Q: What does HSE06 give for Sc on the Ga site neighboring Cd on the Ga site in GaN (charge 0, spin 1/2, about Cs symmetry, nucleus: Cd with 4 N at 2.14 to 2.28 Å, part of the defect, 2.28 Å from the atom with the most spin) (remark: the isotropic part lacks core polarization)?
A: The smallest-magnitude eigenvalue of the ¹¹¹Cd hyperfine tensor A is 339 MHz, the cadmium-111 principal hyperfine constant of middle magnitude is 483 MHz and the largest-magnitude principal value of the ¹¹¹Cd hyperfine tensor is 483 MHz.

Q: What does LAK with a full core hole on r2SCAN geometries give for an O atom (neighbours Ga at 1.83 Å (which has 4 O), Zn at 1.98 Å (4 O), In at 2.11 Å (5 O)) in amorphous oxide with a metal composition of In:Ga:Zn = 1:1:2 (defect-free, quenched sample 8, 1 eV broadening, energy scale calibrated to ZnO's measured peak) (remark: such values missed their lab check; a learned potential made the glass)?
A: The oxygen K-edge XAS onset (0.25 Mb cross-section threshold) is 531.72 eV, the O K-edge absorption centroid position in the 528–548 eV window is 538.63 eV, the O K-edge NEXAFS peak position (1st of 3) is 533.9 eV, the position of the 2nd of 3 oxygen K-edge absorption peaks is 536.9 eV and the energy of the 3rd of 3 peaks in the O K-edge XAS spectrum is 546.3 eV.

Q: What does HSE06 give for S on the O site neighboring In on the Ga site in β-Ga2O3 (charge +1, spin 1/2, on the O site with 3 Ga at a mean 1.91 Å and the Ga site with 6 O at a mean 2.00 Å, about C1 symmetry, nucleus: Ga with 4 O at 1.81 to 1.89 Å, 2.88 Å from the atom with the most spin) (remark: this charge is never the stable one)?
A: The ⁶⁹Ga quadrupole coupling constant is 19.1 MHz, the quadrupole asymmetry parameter is 0.74, the ∫(ρ↑ − ρ↓) dV over the atom's Voronoi cell is -0.005 electrons, the s-orbital spin population in the atom's PAW sphere is -0.002 electrons, the PAW-sphere p spin population of the atom is -0.005 electrons and the d-orbital spin population in the atom's PAW sphere is -0.001 electrons.

Q: What does LC-ωPBE-D3(BJ)/SMD//B3LYP-D4 give for the aqueous cleavage of the Sn-O bond of SnF3-OSi(OH)3 (a cluster model of a silicate of Sn) by OH⁻ (3 further explicit waters, etchant at 1 mol/L, hydrolysis) (remark: this method missed its lab check; the metal has fewer neighbors than in many solids, so may react far more easily than its film; the metal may hold too few waters; ωB97M-V's barriers on metals are below measured ones; forms with a further bridge, which can be much lower, were left out)?
A: The Gibbs energy of activation at 25 °C taken as the largest increase from the reactants or any preceding minimum is 53.5 kJ mol⁻¹ and the log10 of the reaction rate per bond in 1/s from the Eyring equation at 25 °C with 1 M etchant is 3.4.

Task: estimate the r2SCAN+rVV10//rev-vdW-DF2 result for the reaction H2* + I* → HI* + H* on Si-terminated ZrSi2(021) (axes c < a < b) (remark: the same calculation in rev-vdW-DF2 missed its lab check).
Answer: activation energy relative to the separately adsorbed reactants 1.47 eV

Task: estimate the rev-vdW-DF2 result for MoO2I2 adsorbed on Mo(321) precovered with 10.8 H per nm² (1.11 nm² cell) (remark: the layer rearranges into a higher form than its reference, and a lower one may exist; it may split as it lands).
Answer: shortest Mo_ads–Mo_surf distance 2.56 Å, closest I(ads)–Mo(surf) contact 2.85 Å, closest O(ads)–Mo(surf) contact 2.00 Å, d_max(Mo-I) within the adsorbate 2.85 Å and d_max(Mo-O) within the adsorbate 2.04 Å

Task: estimate the RPBE//rev-vdW-DF2 result for the reaction (CH3)3CNH2* → CH3C(CH2)(CH3)NH2* + H* on Rh(111) precovered with 2.5 Me-amd per nm² (1.57 nm² cell, Me-amd: N,N'-dimethylacetamidinate) (remark: any barrier to entering the layer is left out).
Answer: transition-state energy referenced to the vapor-phase reactant 2.02 eV

Q: What does PBEsol on HSE06 geometries give for Zr on the Hf site neighboring Y on the Hf site in monoclinic HfO2 (charge 0, spin 1/2, about C1 symmetry, nucleus: O with 3 Hf at 2.05 to 2.17 Å, 2.62 Å from the atom with the most spin)?
A: The isotropic ¹⁷O hyperfine constant A_iso is -9.47 MHz, the uniaxial hyperfine constant b of the oxygen-17 nucleus (A∥ = a + 2b) is -16.9 MHz, the ¹⁷O CQ is -1.50 MHz and the ∫(ρ↑ − ρ↓) dV over the atom's Voronoi cell is 0.109 electrons.

Task: estimate the HSE06 on r2SCAN geometries result for an O atom (bonded to 1 In, 1 Ga and 2 Zn; 3.02 Å from the defect) at interstitial H (charge -1; as a hydroxyl; nearest metals Ga at 2.4 Å, Ga at 2.7 Å, Ga at 2.7 Å, In at 2.7 Å and In at 2.8 Å) in amorphous oxide with a metal composition of In:Ga:Zn = 1:3:2 (remark: such values missed their lab check; a learned potential made the glass; metals trap two of the electrons, and in HSE06 such forms are almost never as stable as charge +1).
Answer: ¹⁷O QCC (C_Q) 3.21 MHz

Task: estimate the r2SCAN on HSE06 geometries result for Be on the In site in bixbyite In2O3 (Ia-3, #206) (charge +1, spin 1, on the In site with 6 O at a mean 2.19 Å, about C1 symmetry, nucleus: In with 6 O at 2.11 to 2.20 Å, 2.17 Å from the atom with the most spin) (remark: a lower, rearranged state exists; the isotropic part lacks core polarization).
Answer: Fermi contact hyperfine parameter a of ¹¹⁵In -65.9 MHz and anisotropic ¹¹⁵In hyperfine interaction constant b (A∥ = a + 2b) -1.87 MHz

Task: estimate the PBEsol ΔSCF on HSE06 geometries result for a Ge atom (bonded to 3 Si at 2.38 to 2.48 Å; 2.2 Å from the defect's centre; 3.2 Å into the Si0.75Ge0.25 from the Si0.75Ge0.25/SiO2 interface at the channel's upper face) at a Si vacancy (charge -1; spin moment 1 μB; 1.7 Å into the Si0.75Ge0.25 from the Si0.75Ge0.25/SiO2 interface at the channel's upper face) in a stack of HfO2/SiO2/Si0.75Ge0.25(001) (channel strained to Si) (remark: atoms' shifts narrowly missed their lab check; one small model of the interface; the alloy is an ordered stand-in; atoms move off their sites).
Answer: initial-state contribution to the Ge 2p core-level shift relative to the mean line position inside defect-free Si0.75Ge0.25 -0.63 eV and final-state contribution to the Ge 2p binding-energy shift relative to the mean line inside defect-free Si0.75Ge0.25 -0.17 eV

Q: What does LAK on r2SCAN geometries give for a Ga atom (bonded to 4 O at 1.83 to 1.93 Å) in a-GaZnO (Ga:Zn = 5:1) (defect-free, quenched sample 8) (remark: such values missed their lab check; a learned potential made the glass; the sign means little, as η is near 1)?
A: The NQCC C_Q for Ga-71 is 18.9 MHz.

Task: estimate the r2SCAN on HSE06 geometries result for a B vacancy neighboring C on the B site in BN (F-43m, #216) (charge +1, spin 3/2, about Cs symmetry, nucleus: N with 3 B at 1.52 to 1.53 Å, 2.81 Å from the atom with the most spin, mean of 2 alike).
Answer: e²Qq/h (¹⁴N) 2.34 MHz and ∫(ρ↑ − ρ↓) dV over the atom's Voronoi cell 0.636 electrons

Task: estimate the HSE06+D3(BJ)//r2SCAN+rVV10 result for a cluster of 4 Al atoms on a single layer of 1T-SnS2 (lowest form found, unreacted with the surface) (remark: the same calculation in r2SCAN+rVV10 missed its lab check; rests on an intact structure that is metastable against reacting with the surface; the flat form isn't level).
Answer: binding energy per atom relative to free atoms (positive = bound) 3.08 eV and fragmentation energy, N → 2 + 2 atoms, both fragments adsorbed 2.27 eV

Task: estimate the r2SCAN result for an O atom (bonded to 3 Ga; to 4 Ga without the defect; 3.89 Å from the defect) at interstitial H (charge -1; as H on metal; nearest metals Ga at 1.6 Å, Zn at 2.4 Å, Ga at 2.8 Å, Zn at 2.9 Å and Ga at 3.0 Å) in amorphous oxide with a metal composition of In:Ga:Zn = 1:4:1 (remark: not checked against measurements; a learned potential made the glass; usually not the lowest form at this charge; without the cell's charged background, about 0.2 eV higher per unit of positive charge; with the core hole its sign may differ).
Answer: O 1s binding energy shift in the initial-state approximation, relative to the O mean in the pristine film -0.24 eV and O 1s binding energy shift in the initial-state approximation, relative to the same atom without the defect -0.29 eV

Task: estimate the r2SCAN result for an O atom (bonded to 1 Ga and 2 Zn; 3.78 Å from the defect) at interstitial H (charge -1; as a hydroxyl; nearest metals Zn at 2.6 Å, Zn at 2.7 Å, In at 3.0 Å, Ga at 3.5 Å and In at 3.8 Å) in a-InGaZnO4 (low density, 4.75 g/cc) (remark: such values missed their lab check; a learned potential made the glass; the structure isn't a minimum in HSE06; metals trap two of the electrons, and in HSE06 such forms are almost never as stable as charge +1; includes a lasting rearrangement of the glass).
Answer: ¹⁷O QCC (C_Q) 4.87 MHz and η (EFG) 0.41

Q: What does HSE06 give for N on the O site neighboring C on the O site in α-quartz SiO2 (in its lowest form at each charge) (remark: not checked against measurements)?
A: The (0/+1) defect level above the top of the valence band is 3.42 eV.

Task: estimate the r2SCAN result for an O atom (bonded to 2 Ga and 1 Zn; 2.82 Å from the defect) at an O vacancy holding one H (charge +1; as H on metal; the missing O was bonded to 3 Ga; nearest metals Ga at 1.8 Å, Ga at 1.9 Å, Ga at 2.9 Å, Ga at 3.5 Å and Zn at 3.5 Å) in a-GaZnO (Ga:Zn = 2:1) (remark: not checked against measurements; a learned potential made the glass; without the cell's charged background, about 0.2 eV higher per unit of positive charge; with the core hole its sign may differ).
Answer: O 1s binding energy shift in the initial-state approximation, relative to the O mean in the pristine film -0.19 eV and O 1s binding energy shift in the initial-state approximation, relative to the same atom without the defect 0.10 eV

Q: What does r2SCAN give for Si on the Al site neighboring Ge on the Al site in AlN (charge -2, Cs symmetry, local vibrational mode: the only one, mainly a stretch of N-Si)?
A: The harmonic vibrational frequency is 1058 1/cm, the vibrational wavenumber in the harmonic approximation using a cell with 72 sites and a single k point is 1031 1/cm, the harmonic vibrational frequency with silicon-30 substituted for the defect's silicon-28 atom is 1051 1/cm and the harmonic LVM frequency for ¹⁵N instead of ¹⁴N at one nitrogen located 1.65 Å from the defect silicon is 1033 1/cm.

Q: What does HSE06 give for the arsenic-vacancy–fluorine complex near the interface of Al2O3-capped cation-terminated In0.5Ga0.5As(001) (4.9 Å into the In0.5Ga0.5As from interface 1, the upper cation-terminated (001) face of In0.5Ga0.5As against Al2O3) (remark: one site in one model; one charge is only metastable; includes a wider rearrangement of the stack; this method missed its lab check)?
A: The Et − Ev (+2/+1), In0.5Ga0.5As is 0.70 eV.

Q: What does r2SCAN give for a Ga atom (bonded to 4 O; 3.89 Å from the defect) at an O vacancy (charge 0; the missing O was bonded to 1 In and 2 Ga; nearest metals Ga at 1.4 Å, In at 1.7 Å, Ga at 2.6 Å, Ga at 3.5 Å and Ga at 3.5 Å) in a-InGaO (In:Ga = 1:5) (remark: not checked against measurements; a learned potential made the glass; includes a lasting rearrangement of the glass; with the core hole its sign may differ)?
A: The Ga 1s binding energy shift in the initial-state approximation, relative to the Ga mean in the pristine film is -0.27 eV and the Ga 1s binding energy shift in the initial-state approximation, relative to the same atom without the defect is -0.07 eV.

Task: estimate the optB86b-vdW on r2SCAN geometries result for Ti migration by the vacancy mechanism in V2N (P-31m) (on V's site, paired with a vacancy of V, rich limits set by the pure elements or spontaneous vacancies, ignoring other compounds) (remark: the same calculation in r2SCAN missed its lab check; a lower path may be missing; diffusion in real samples may be far faster).
Answer: activation energy of diffusion with equilibrium vacancies, V-rich 5.41 eV and activation energy of diffusion with equilibrium vacancies, N-rich 3.76 eV

Q: What does rev-vdW-DF2 give for an ordered monolayer of the thiol C6H5F9S (R-SH → RS* + ½ H2, R = 1H,1H,2H,2H-perfluorohexyl) on bare (110)-oriented NiAl surface (2.47 molecules per nm², 2 per cell)?
A: The number of gauche defects in the chains is 0 per cell, the ⟨N_bonds⟩ (molecule–surface) is 2.5 per molecule, the average S(molecule)–Ni(surface) bond distance is 2.32 Å and the average S(molecule)–Al(surface) bond distance is 2.38 Å.

Task: estimate the r2SCAN+rVV10 result for the reaction Ge-Se + HF → Ge-F + H-Se of one molecule with one Ge-Se bond in amorphous GeSe2 (at one 2.56 Å bond picked for a low transition state, with the attacked Ge bonded to 2 Se, and the leaving Se to 2 Ge at an angle of 111° to the bond, at the transition state) (remark: a learned potential made the glass; other bonds change too).
Answer: imaginary-mode wavenumber with the rest of the host held rigid 9 1/cm, Ge(attacked)–Se(leaving) distance 4.04 Å, distance between the attacked Ge and the F of the molecule 2.99 Å, distance between the attacking molecule's fluorine and the transferring hydrogen 0.98 Å and separation between the departing selenium and the hydrogen being transferred 2.03 Å

Task: estimate the r2SCAN+rVV10 result for a Si dangling bond (backed by one Ge, one O and one Si) near the interface of HfO2/SiO2 on Si0.5Ge0.5(001) strained to Si (0.7 Å into the Si0.5Ge0.5 from interface 1, the upper (001) face of Si0.5Ge0.5 against SiO2, total charge 0, reaction: Si• + NH3 → Si-NH2 + H) (remark: one path at one site in one model; the released atom ends up bonded, not free; not checked against measurements).
Answer: energy barrier from the initial state to the transition state 2.80 eV, activation energy of the reverse reaction 1.56 eV and energy difference between final and initial states, E_f − Ei 1.23 eV

Q: What does PBEsol ΔSCF on HSE06 geometries give for an O atom (bonded to 1 O at 1.44 Å, 1 Ga at 1.92 Å and 1 In at 2.34 Å; 3.2 Å from the defect's centre; 2.3 Å into the amorphous InGaZnO4 from the interface) at a Ga vacancy with added H (charge 0; 1.3 Å into the amorphous InGaZnO4 from the interface) in a stack of amorphous InGaZnO4 capped with amorphous SiO2 (model no. 2) (remark: atoms' shifts narrowly missed their lab check; one small model of the interface; includes a wider rearrangement of the stack; atoms move off their sites)?
A: The O 1s core-level shift (CLS) referenced to the same atom in the defect-free cell is 1.03 eV, the initial-state term of ΔEB(O 1s) relative to the same atom in the defect-free model is 0.76 eV and the core-hole screening contribution to the O 1s shift with respect to the same atom in the absence of the defect is 0.27 eV.

Task: estimate the r2SCAN+rVV10 result for a shorted capacitor of polar (Pca21) Hf0.5Zr0.5O2 (001) between Ta-ended TaC(111) electrodes (8 cation planes thick, ordered alloy, rock-salt TaC strained to fit the film, abrupt single-domain model, polarization counted from cubic fluorite, polarized from bottom to top, with one O moved from the film's outermost layer into the electrode at the bottom interface, one per 79 Å², neutral cell, planes counted from the interface that the polarization points away from) (remark: not checked against measurements).
Answer: average cation Bader charge in cation layer 1 2.29 e, average cation Bader charge in cation layer 2 2.66 e, average cation Bader charge in cation layer 3 2.67 e, average cation Bader charge in cation layer 4 2.67 e, average cation Bader charge in cation layer 5 2.67 e and average cation Bader charge in cation layer 6 2.67 e

Task: estimate the PBEsol result for the band of the wag of SiH2 bonded to Cl and O (mixed with the scissor of SiH2 bonded to Cl and O; one mode per cell) at the reacting site after the step O-H* + SiH2Cl2 → O-SiH2Cl* + HCl on hydroxylated α-Al2O3(0001) surface with 15.3 bridging OH groups per nm² (1.4 nm² cell) (remark: such values missed their lab check in r2SCAN+rVV10; the product may have lower forms).
Answer: harmonic frequency 877 1/cm

Q: What does HSE06 give for H_i near the HfO2/GaAs(110) interface (0.2 Å into the GaAs from interface 2, the lower (110) face of GaAs against HfO2, bonded to 1 O at charge +1, bonded to 2 Hf at charge -1, Fermi level at the VBM of GaAs, against H2 molecules) (remark: one site in one model; not checked against measurements)?
A: The defect formation energy E_f for q = +1 is 0.02 eV and the defect formation energy E_f for q = 0 is 1.52 eV.

Q: What does r2SCAN give for diffusion of the pair of substitutional S and a vacancy on Si sites along the (131) twin boundary in C54 TiSi2 (with a the shortest axis and c the longest) (remark: not checked against measurements)?
A: The segregation energy referenced to the identical defect in bulk TiSi2 (negative values favor segregation) is -1.51 eV.

Task: estimate the r2SCAN ΔSCF on HSE06 geometries result for a Zn atom (bonded to 4 O at 1.88 to 2.22 Å; 2.3 Å from the defect's centre; 1.5 Å into the amorphous InGa3Zn2O8 from the interface) at interstitial H (charge +1; 0.9 Å into the amorphous InGa3Zn2O8 from the interface) in a stack of a-Al2O3-coated a-InGa3Zn2O8 (remark: atoms' shifts narrowly missed their lab check; one small model of the interface).
Answer: Zn 2p core-level shift (CLS) referenced to the same atom in the defect-free cell 0.67 eV

Q: What does HSE06 on r2SCAN geometries give for an O atom (bonded to 2 In and 1 Ga; 2.92 Å from the defect) at an O vacancy (charge +2; the missing O was bonded to 2 In and 1 Ga; nearest metals In at 2.2 Å, In at 2.3 Å, Ga at 2.8 Å, Ga at 3.3 Å and Ga at 3.5 Å) in a-InGaO (In:Ga = 1:2) (remark: such values missed their lab check; a learned potential made the glass; includes a lasting rearrangement of the glass)?
A: The ¹⁷O QCC (C_Q) is 6.31 MHz.